Simulation summary

formula	space group	case	functional	remark	result
SiC	P6₃mc	N_i at the Si-terminated core of the 90° Shockley partial of a basal-plane dislocation, 4H polytype, Burgers vector 1/3⟨1-100⟩, line along ⟨11-20⟩, glide plane (0001), core structure: glide set, with the double-period reconstruction, one defect per 12.3 Å of line	dielectric-dependent r²SCAN hybrid on r²SCAN geometries	the same calculation in r2SCAN missed its lab check in Si	binding energy to the dislocation (positive if they attract, Fermi level at mid-gap, charge +1 at the core and 0 in the bulk) 3.22 eV
CaF2	Fm-3m	Na on Ca's site next to a vacancy of F, in its lowest form at each charge	DD-r²SCAN	not checked against measurements	relaxation volume (charge -1, Fermi level at the valence band top) 5.0 Å³; relaxation volume (charge -1, Fermi level at the conduction band bottom) -6.4 Å³
an adatom of I on free-standing monolayer 2H-MoSe2	-	-	HSE06 hybrid DFT	a charge is only barely stable	most stable charge with Fermi level in mid gap 0.00 e; highest stable charge 1 e; lowest stable charge -1 e
monoclinic HfO₂	P2₁/c	defect pair of an In substitutional on Hf and Cu at an interstitial site, charge 0, atom: In with 7 O at 2.13 to 2.47 Å and 1 Cu at 2.46 Å, part of the defect	HSE06 ΔSCF on r²SCAN geometries	such values missed their lab check, which had only other elements	core-level In 3d binding-energy shift (relative to In on Hf's site at charge -1) 0.33 eV
amorphous Al₂O₃ on an amorphous InGaZn₄O₇ substrate	-	O atom (bonded to 1 Al at 1.88 Å, 1 Ga at 1.90 Å and 2 Zn at 2.01 to 2.06 Å; 0.2 Å into the amorphous Al2O3 from the interface) in a stack	HSE06 ΔSCF	atoms' shifts narrowly missed their lab check; one small model of the interface	core-level O 1s binding-energy shift (relative to the mean line inside the amorphous Al2O3) 0.43 eV
surface reaction CH₃CH(CH₃)OH(ad) → CH₃CH(CH₂)OH(ad) + H(ad) on ethylbenzene-modified Mo(110) (1.7 molecules nm⁻²)	-	1.75 nm² cell, PhEt: ethylbenzene	harmonic transition-state theory on optB88-vdW//rev-vdW-DF2	the same calculation in rev-vdW-DF2 missed its lab check on clean surfaces' barriers; the search may have missed a lower arrangement of the layer; may be too fast, as any rise to the separated fragments isn't counted	log10 of the forward rate constant in s⁻¹ (200 °C) 5.0; log10 of the forward rate constant in s⁻¹ (300 °C) 6.4; log10 of the forward rate constant in s⁻¹ (400 °C) 7.3
O vacancy in amorphous In–Ga–O with a cation ratio In:Ga of 1:2	-	site average	DD-PBE0	a learned potential made the glass; not checked against measurements; some of its traps are shallow in r2SCAN, and may ionise in a larger cell	transition level below conduction band (+2/0) 0.42 eV; transition level below conduction band (+2/0, after any downhill hop at each charge) 0.28 eV
the aqueous conversion of [Fe(NO3)2(H2O)3] (pentagonal bipyramidal, quintet, ligand bound by 4 O) to [Fe(NO3)2(H2O)4] (octahedral, quintet, ligand bound by 2 O)	-	balanced by liquid water; ligand, in any protonation state: nitrate	r²SCAN-D4/SMD//B3LYP-D4 with no outer waters	not checked against measurements	standard Gibbs energy change at 25 °C 15.7 kJ/mol
alpha-Al2O3	R-3c	Au on Al's site, charge -1, spin 1/2, about C1 symmetry, nucleus: O with 3 Al at 1.81 to 1.93 Å and 1 Au at 2.05 Å, 2.05 Å from the atom with the most spin	DD-PBE0 on HSE06 geometries	the sign means little, as η is near 1	quadrupole coupling eQVzz/h of ¹⁷O -2.60 MHz
a bilayer of PtSSe (S-Pt-Se from the bottom) in AbC BcA stacking	-	sites lettered from the bottom, anions in capitals	rev-vdW-DF2	not checked against measurements	electrostatic potential step (vacuum above minus below) 1207.1 mV; interlayer shear mode of rigid layers 12.6 cm-1; interlayer breathing mode of rigid layers 28.5 cm-1
Cu(111) with no preadsorbed species	-	band of the symmetric Cu-O stretch of O bonded to three Cu and Ru (2 modes per cell) at the reacting site after the step RuO4 → RuO3* + O*, cell covering 0.9 square nanometres	r²SCAN+rVV10	such values missed their lab check in r2SCAN+rVV10; the product may have lower forms	harmonic wavenumber of the band's lowest mode 350 cm-1; harmonic wavenumber of the band's highest mode 376 cm-1
adsorbed CF₂ on bare Ag(111)	-	0.87 intact molecules per nm²	vdW-DF2	-	shortest bond from adsorbate C to surface Ag 2.34 Å
zinc indium gallium oxide (ZnInGaO₄)	R3m	Pt substitutional on Ga, ordered cell, neutral defect with 1 unpaired spin	DFT (PBEsol)	its small supercell probably lowers the symmetry	distance from Pt to O (the 4th nearest O) 2.03 Å; stretching force constant between Pt and O (the 4th nearest O) 10.2 eV/Å²; distance from Pt to O (the 5th nearest O) 2.16 Å; stretching force constant between Pt and O (the 5th nearest O) 5.6 eV/Å²
gaseous BiH3	-	name: bismuth trihydride	binary-encounter-Bethe (BEB) theory on G0W0 levels//ωB97X-D3(BJ)	not checked against measurements	total electron-impact ionization cross section at 12 eV 0.499 Å²; total electron-impact ionization cross section at 15 eV 1.90 Å²; total electron-impact ionization cross section at 20 eV 3.65 Å²; total electron-impact ionization cross section at 30 eV 5.63 Å²; total electron-impact ionization cross section at 50 eV 6.54 Å²; total electron-impact ionization cross section at 70 eV 6.34 Å²
an N vacancy near the interface of SiO2 on the polar faces of Al0.25Ga0.75N	-	3.9 Å into the Al0.25Ga0.75N from interface 1, the metal face, (0001), of Al0.25Ga0.75N against SiO2, total charge +1, reaction: the N vacancy + H2 → 2 H on its cations	r2SCAN meta-GGA	one path at one site in one model; the H2 is bound to the site; an end point may not be fully relaxed; more than one step, with one saddle converged; a doubtful saddle; no saddle lies above both ends; the path dips below its end; only H's modes are counted; not checked against measurements	zero-point correction to the forward barrier (with hydrogen) 0.000 eV; zero-point correction to the forward barrier (with deuterium) 0.000 eV; zero-point correction to the reverse barrier (with hydrogen) 0.036 eV; zero-point correction to the reverse barrier (with deuterium) 0.025 eV; zero-point correction to the reaction energy (with hydrogen) -0.036 eV; zero-point correction to the reaction energy (with deuterium) -0.025 eV
α-cristobalite SiO₂(101) with 4.9 single Si-OH groups per nm²	-	reaction O-VO(OiPr)2* → O-VHO(OiPr)* + Me2C=O (β-hydride elimination; following O-H* + VO(OiPr)3 → O-VO(OiPr)2* + iPrOH; the grafted V is bonded to one O of the surface), cell cross-section 1.63 nm² parallel to the surface	ωB97M-V//r²SCAN+rVV10	not checked against measurements	reaction energy (to the separated products) 2.36 eV; reaction energy (to the separated products, at the best site found) 2.14 eV; reaction energy (to the adsorbed products, before desorption) 1.53 eV; desorption energy of the gaseous product 0.83 eV
hexagonal GaN	-	defect pair of a Li substitutional on Ga and an O substitutional on N, charge 0, spin 1/2, about Cs symmetry, nucleus: N with 4 Ga at 1.95 Å, 3.0 Å from the atom with the most spin	PBEsol on HSE06 geometries	-	isotropic ¹⁴N hyperfine coupling a 2.45 MHz; axial ¹⁴N hyperfine coupling b (A∥ = a + 2b) 2.76 MHz; quadrupole coupling eQVzz/h of ¹⁴N 0.30 MHz; net spin on the atom (in its Voronoi cell) 0.052 electrons
isolated neutral Lu–Re atom pair	-	lowest state found, head-on (180° c.m. scattering), c.m. energies	scalar-relativistic CCSD(T)	not checked against measurements	distance of closest approach (at 300 eV) 0.972 Å
the reaction AlCpCl* → AlCl* + (Cp)* on Al-terminated NiAl(100)	-	-	harmonic transition-state theory on RPBE//rev-vdW-DF2	an adsorbate's ring lies on the surface, and has nearly left its metal	log10 of the forward rate constant in s⁻¹ (200 °C) 3.0; log10 of the forward rate constant in s⁻¹ (300 °C) 4.9; log10 of the forward rate constant in s⁻¹ (400 °C) 6.3
amorphous In-Zn oxide (In:Zn = 1:5)	-	In atom (bonded to 4 O; 3.70 Å from the defect) at an O vacancy holding two H (charge 0; as two H on metals; the missing O was bonded to 2 In and 2 Zn; nearest metals Zn at 1.9 Å, In at 2.2 Å, In at 2.5 Å, Zn at 2.7 Å and Zn at 3.6 Å)	r2SCAN meta-GGA	not checked against measurements; a learned potential made the glass; with the core hole its sign may differ	initial-state In 1s binding-energy shift (relative to its element's mean in the defect-free film) 0.56 eV; initial-state In 1s binding-energy shift (relative to the same atom without the defect) 0.05 eV
reaction SiH(NH₂)₂-SiH₃ + HF in water that cleaves the Si-Si bond (cluster model of Si-rich nitride)	-	plus 3 explicit H2O, etchant conc. 1 M, proceeding associatively	PBE0-D3(BJ)/SMD//B3LYP-D4	this method missed its lab check; in ωB97M-V/SMD it lies below a neighboring minimum, so is no barrier from that side	Gibbs energy of the second transition state relative to the separated reactants (2 H transfers, 25 °C) 2.5 kJ/mol
Al on Ga's site near the interface of Al2O3 on GaN(0001)	-	0.8 Å into the GaN from interface 1, the Ga face, (0001), of GaN against Al2O3, at a site bonded to 3 N + 1 O, Fermi level at the VBM of GaN, against fcc Al and α-Ga	HISS	one site in one model; a hybrid's energy for a metal is a doubtful reference; not checked against measurements	formation energy (charge 0) -2.07 eV
hydroxylated bixbyite In2O3(111), with 3.4 bridging OH per nm²	-	band of the antisymmetric Hf-Cl stretch of Cl bonded to Hf (mixed with the antisymmetric In-O stretch of OH bonded to three In; the lower in wavenumber of 2 such; one mode per cell) at the reacting site after the step O-H* + HfCl4 → O-HfCl3* + HCl, 1.8 nm² cell	r²SCAN+rVV10	the product may have lower forms	mean length of the stretching bonds 2.426 Å; Cartesian force constant between the bond's two atoms (along the bond) 8.0 eV/Å²
oxygen interstitial near the heterointerface of an amorphous HfO₂ film on amorphous InGaZn₄O₇	-	interface 2, 0.3 Å deep in a-HfO₂, charge +2 bonded to 1 O, charge -2 bonded to 1 Hf + 1 In + 1 Zn	r2SCAN meta-GGA	one site in one model; shallow levels aren't counted; includes a wider rearrangement of the stack; the defect moves or rebonds away from this site; its depth differs with its charge	stable charge with the Fermi level at the VBM of amorphous InGaZn4O7 1 e; stable charge with the Fermi level at the CBM of amorphous InGaZn4O7 -2 e
dissociation step Al(C5H7O2)* → Al* + C5H7O2* (C5H7O2 = acetylacetonate) on Co(0001)	-	acac: acetylacetonate	harmonic transition-state theory on optB88-vdW//rev-vdW-DF2	the same calculation in rev-vdW-DF2 missed its lab check on barriers; DFT didn't follow the whole path	log10 of the forward rate constant in s⁻¹ (200 °C) -5.5; log10 of the forward rate constant in s⁻¹ (300 °C) -2.7; log10 of the forward rate constant in s⁻¹ (400 °C) -0.7; log10 of the backward rate constant in s⁻¹ (300 °C, per site at unit coverages) 11.2
TaAs	I41md	free-standing 0.59 nm thick (001) film, 4 atomic layers, unlike faces with the top one Ta-terminated, with 8.4 O atoms/nm² adsorbed in an ordered layer on the top face	RPBE on rescaled r²SCAN geometries	this method missed its lab check on elements' work functions	work function (mean of the top and bottom faces) 4.96 eV
zinc-blende ZnTe	-	defect pair of a Te vacancy and H at an interstitial site, lowest-energy configuration for each charge state	HSE06 hybrid DFT	not checked against measurements	change in formation energy at a hydrostatic volume change of -1.5% (charge +1, Fermi level at the valence band top) -1 meV; change in formation energy at a hydrostatic volume change of +1.5% (charge +1, Fermi level at the valence band top) -8 meV; change in formation energy at -2% biaxial strain in the (001) plane in the most favourable orientation (charge +1, Fermi level at the valence band top) -64 meV; change in formation energy at +2% biaxial strain in the (001) plane in the most favourable orientation (charge +1, Fermi level at the valence band top) 26 meV; change in formation energy at -1% strain under uniaxial stress along [110] in the most favourable orientation (charge +1, Fermi level at the valence band top) -21 meV; change in formation energy at +1% strain under uniaxial stress along [110] in the most favourable orientation (charge +1, Fermi level at the valence band top) 1 meV
AlH(acac) adsorbed on Al/Cu-terminated θ-CuAl2(101)	-	acac: acetylacetonate	rev-vdW-DF2	-	longest C-O bond length within the adsorbate 1.48 Å; Al-H bond length within the adsorbate 1.58 Å
wurtzite AlN	P6₃mc	defect pair of a Hf substitutional on Al and a N vacancy, charge -1, spin 1/2, about C1 symmetry, nucleus: Al with 3 N at 1.93 to 1.95 Å, 2.83 Å from the atom with the most spin	r²SCAN on HSE06 geometries	the isotropic part lacks core polarization	isotropic ²⁷Al hyperfine coupling a 248 MHz; axial ²⁷Al hyperfine coupling b (A∥ = a + 2b) 17.0 MHz
Ti₃SiC₂	P6₃/mmc	vacancy-mediated migration of Zr, on the Si sublattice, in a pair with one Si vacancy	r2SCAN meta-GGA	not checked against measurements	solute-vacancy binding energy (positive if they attract) -0.07 eV
hydrolysis of the Si–O bond in the SiO₂ cluster model SiF₃-OSiH₃ by H2O in aqueous solution	-	pure water, 4 explicit water molecules added, via the associative pathway	LC-ωPBE-D3(BJ)/SMD//B3LYP-D4	this method missed its lab check; in ωB97M-V/SMD it lies below a neighboring minimum, so is no barrier from that side	Gibbs energy of the second transition state relative to the separated reactants (H transfer, 25 °C) 7.4 kJ/mol
bare GaSb(110) slab	-	etch step *GaF + HF(g) → *GaF-F + H (on 1 Sb), where F is shared with Ga (HF splitting its H-F bond; once the site has reacted with 1 HF), computational cell spanning 1.58 nm² in the surface plane	r²SCAN+rVV10	its k-points omit Γ, so the gap may be too wide	highest occupied level of the slab (before the step, relative to vacuum) -5.33 eV; lowest unoccupied level of the slab (before the step, relative to vacuum) -4.00 eV